Simulation summary

With DFT (r2SCAN), we obtain for Mg2Ti2C in R-3m a crystal density of 3.11 g/cm³, a decomposition energy ΔE_d (compound minus competing phases) of 8 meV/atom, an atomisation energy per atom of 4.52 eV/atom and a DOS(E_F) of 0.44 per eV per atom.
Calculations on Na6YBi3 in #71 with r2SCAN+rVV10 yield a crystal density of 5.02 g/cm³, a decomposition energy ΔE_d (compound minus competing phases) of 95 meV/atom and an atomisation energy per atom of 2.41 eV/atom.
With DD-r2SCANH with spin-orbit coupling, we obtain for scheelite-type NaReO4 a computed energy gap of 6.87 eV.
Calculations on Mo2CoP3 in P63/mmc with DFT (r2SCAN) yield a computed energy gap of 0.00 eV.
Calculations on ZnAl in P63/mmc with r2SCAN, from the optical spectrum yield a plasma frequency ω_p of the free electrons of 9.15 eV.
Calculations on LaFeO4 in #141 with r2SCAN+U yield a volume per atom of 15.0 Å^3/atom.
Calculations on Cs2Hg3Sn2S8 in #2 with hybrid DFT (HSE06) yield a computed energy gap of 2.63 eV.
With DFT (PBEsol), we obtain for Y2Al2I in #194 a resistivity of a square wire of width 8 nm at 300 K of 36.4 μΩ cm.
Calculations on Zr3As2Se in #71 with DFT (r2SCAN) yield a crystal density of 6.75 g/cm³, a decomposition energy ΔE_d (compound minus competing phases) of 139 meV/atom, an atomisation energy per atom of 5.49 eV/atom and a DOS(E_F) of 0.53 per eV per atom.
With r2SCAN with spin-orbit coupling, we obtain for defect chalcopyrite HgAl2Se4 a CBM spin splitting (r2SCAN) of 0.000 meV, a r2SCAN spin splitting at the valence band maximum of 1 meV, a split-off energy Δ_0 at the VBM in r²SCAN of 0.354 eV, a r2SCAN k-linear spin-splitting coefficient at the CBM of 0.04 eV Å and a r2SCAN k-linear spin-splitting coefficient at the VBM of 0.09 eV Å.
Calculations on Y(NH2)3 in #161 with r2SCAN+D3 yield a volume per atom of 9.3 Å^3/atom.
With r2SCAN+rVV10, we obtain for Cs2P3 in #69 a frequency of the lowest Γ-point optical mode of -28 1/cm and a highest zone-centre vibrational frequency including the LO shift of 524 1/cm.